r2SCAN meta-GGA predicts that CaCr2P2 [No. 139] has a nearest-neighbour Cr–P distance of 2.38 Å and a nearest-neighbour Ca–P distance of 3.13 Å.

r2SCAN meta-GGA gives Y3Mg4Cu2 [No. 12] a mean net atomic charge of Y from Bader analysis of 1.17 e, a mean net atomic charge of Mg from Bader analysis of 0.54 e and a mean net atomic charge of Cu from Bader analysis of -2.83 e.

r²SCAN+U gives FeTiTaO6 [No. 102] an effective mass of electrons in the (001) plane of 8.8 m0 and a c-axis electron effective mass of 3.8 m0.

r2SCAN meta-GGA predicts that Ir4CuAl5 [No. 123] has a reflectance at 450 nm of 45 %, a reflectance at 550 nm of 51 %, a reflectance at 633 nm of 55 % and a reflectance at 650 nm of 57 %.

HSE06 hybrid DFT predicts that Sb3O4F [No. 9] has a computed lowest direct bandgap of 3.75 eV, a computed fundamental gap including spin–orbit effects of 3.52 eV and a computed smallest same-k valence-to-conduction gap with SOC of 3.72 eV.

r2SCAN meta-GGA predicts that Rb2Y2NpO6 [No. 12] has a ΔEf of -3.1 eV/atom.

r²SCAN shifted to the HSE06 gap + SOC predicts that BiOF [No. 166] has a n(0) of 2.15, a clamped-ion dielectric permittivity ε(∞) of 4.64, a real refractive index (589 nm) of 2.23, a long-wavelength birefringence of 0.058, a Δn(589 nm) of 0.072 and an Abbe value of 21. As measured, BiOF (zavaritskite, P4/nmm) has a refractive index of 2.213 (at 589 nm).

r²SCAN+rVV10 predicts that C18H15Cl6NO5 [P1] has an elastic constant C44 of 4.2 GPa, an elastic constant C55 of 11.5 GPa, an elastic constant C66 of 8.1 GPa, an elastic constant C14 of -0.8 GPa, an elastic constant C15 of 1.0 GPa and an elastic constant C16 of 2.5 GPa.